First-principles data

Crystal	Method	Remark	Formation energy referenced to gas-phase CH4 and H2 [eV]
adsorbed C2 on the silicon-terminated (210) surface of HfSi (indexed with b < c < a)	r2SCAN+rVV10//rev-vdW-DF2	the same calculation in rev-vdW-DF2 missed its lab check	3.65